Computed values

| Compound | Space group | System | Functional | Remark | Result |
|---|---|---|---|---|---|
| SiC | P63mc | interstitial B at the Si core of the Frank partial of vacancy type, 4H polytype, Burgers vector 1/4[0001], line along ⟨11-20⟩, fault plane (0001), lowest core structure found, one defect per 12.3 Å of line | DFT (r2SCAN) | this method missed its lab check in Si; the clean core has a lower form, which was corrected for | dislocation binding energy of the defect with charge +1, positive if attractive 3.96 eV; dislocation binding energy of the defect with charge +2, positive if attractive 3.23 eV; dislocation binding energy of the defect with charge 0, positive if attractive 5.03 eV; dislocation binding energy of the defect with charge -1, positive if attractive 5.20 eV |
| aluminum nitride (AlN) | P63mc, hexagonal | sodium interstitial at an a-type edge dislocation threading along [0001], Burgers vector 1/3⟨11-20⟩, line along [0001], glide plane (1-100), core structure: 4 ring, one defect per 10.0 Å of line | dielectric-dependent r²SCAN hybrid on r²SCAN geometries | the same calculation in r2SCAN missed its lab check in Si; the clean core has a lower form, which was corrected for; the core shifts or is rebuilt, so it depends on the defects' spacing | dislocation binding energy of the defect with charge +1, positive if attractive 3.52 eV |
| cadmium telluride (CdTe) | F-43m, cubic | Na on an interstitial site at the Te core of the interstitial-type Frank partial dislocation, b = 1/3⟨111⟩, line direction ⟨110⟩, stacking fault on (111), lowest-energy core structure found, one defect per 18.5 Å of dislocation line | dielectric-dependent r²SCAN hybrid on r²SCAN geometries | the same calculation in r2SCAN missed its lab check in Si; the clean core has a lower form, which was corrected for; includes the potential of a charged line, which depends on the cell | dislocation binding energy of the defect with charge +1, positive if attractive 0.94 eV |
| Pt | Fm-3m, cubic | Zn_Pt at the 1/2⟨110⟩ edge dislocation, slip vector 1/2⟨110⟩ on (111), line sense along ⟨112⟩, one defect per 9.6 Å of dislocation length | DFT (PBEsol) | the same calculation in r2SCAN missed its lab check in other metals | segregation energy to the dislocation, sign chosen so that positive means attraction 0.04 eV |
| Si | Fd-3m, cubic | He interstitial at the 90° Shockley partial dislocation, Burgers vector 1/6⟨112⟩, line along ⟨110⟩, glide plane (111), core structure: glide set, with the double-period reconstruction, one defect per 15.4 Å of line | HSE06 on r²SCAN geometries | the same calculation in r2SCAN missed its lab check | binding energy to the dislocation (positive = attractive) at a Fermi level 0.09 eV above the VBM 0.53 eV; binding energy to the dislocation (positive = attractive) at a Fermi level 0.97 eV above the VBM 0.53 eV |
| gallium arsenide (GaAs) | F-43m, cubic | F_i at the core of the undissociated screw dislocation, Burgers vector 1/2⟨110⟩, line along ⟨110⟩, core structure: glide set, reconstructed with a double period, one defect per 16.0 Å of line | DFT (r2SCAN) | this method missed its lab check in Si | binding energy to the dislocation (positive = attractive) at a Fermi level 0.14 eV above the VBM 2.50 eV; binding energy to the dislocation (positive = attractive) at a Fermi level 0.79 eV above the VBM 1.20 eV |
| indium phosphide (InP) | F-43m, cubic | In-site Ge impurity at the Lomer edge dislocation with P core, Burgers vector 1/2⟨110⟩, line along ⟨110⟩, glide plane (001), core structure: 5/7 ring, one defect per 16.7 Å of line | DFT (r2SCAN) | this method missed its lab check in Si; includes the potential of a charged line, which depends on the cell; the crystal between the cell's cores is strongly sheared | dislocation binding energy of the defect with charge +1, positive if attractive 0.60 eV |
| AsB | F-43m, cubic | substitutional Si on the B site at the As-core 30° Shockley partial, Burgers vector 1/6⟨112⟩, line along ⟨110⟩, glide plane (111), core structure: glide set, with its core atoms paired along the line, one defect per 13.5 Å of line | HSE06 on r²SCAN geometries | the same calculation in r2SCAN missed its lab check in Si; includes the potential of a charged line, which depends on the cell | binding energy to the dislocation (positive = attractive) for a mid-gap Fermi level, charge state -1 at the core and +1 in the bulk 0.77 eV; dislocation binding energy of the defect with charge +1, positive if attractive 0.37 eV |
| Ge | Fd-3m, cubic | Ni replacing Ge at a full screw dislocation, Burgers vector 1/2⟨110⟩, line along ⟨110⟩, core structure: glide set, reconstructed with a double period, one defect per 16.1 Å of line | DFT (r2SCAN) | this method missed its lab check in Si; the clean dislocation would itself be charged | dislocation binding energy of the defect with charge -1, positive if attractive 0.95 eV |
| gallium antimonide (GaSb) | F-43m, cubic | Fe_Ga substitutional defect at a 30° Shockley partial with Ga core, Burgers vector 1/6⟨112⟩, line along ⟨110⟩, glide plane (111), core structure: glide set, with its core atoms paired along the line, one defect per 17.3 Å of line | dielectric-dependent r²SCAN hybrid on r²SCAN geometries | the same calculation in r2SCAN missed its lab check in Si; includes the potential of a charged line, which depends on the cell; an electronic state is unsure | dislocation binding energy of the defect with charge -1, positive if attractive 0.15 eV |
| GaP | F-43m | In on Ga's site at the Ga core of the Lomer edge dislocation, Burgers vector 1/2⟨110⟩, line along ⟨110⟩, glide plane (001), core structure: 5/7 ring, one defect per 15.4 Å of line | HSE06 on r²SCAN geometries | the same calculation in r2SCAN missed its lab check in Si; the crystal between the cell's cores is strongly sheared | binding energy to the dislocation (positive = attractive) at a Fermi level 0.5 eV above the VBM 0.51 eV; binding energy to the dislocation (positive = attractive) at a Fermi level 1.59 eV above the VBM 0.51 eV |
| gallium nitride (GaN) | P63mc, hexagonal | copper interstitial at an a-type edge dislocation threading along [0001], Burgers vector 1/3⟨11-20⟩, line along [0001], glide plane (1-100), core structure: 8 ring, one defect per 10.4 Å of line | HSE06 on r²SCAN geometries | the same calculation in r2SCAN missed its lab check in Si; the clean core has a lower form, which was corrected for; the core shifts or is rebuilt, so it depends on the defects' spacing | dislocation binding energy of the defect with charge +1, positive if attractive 4.28 eV |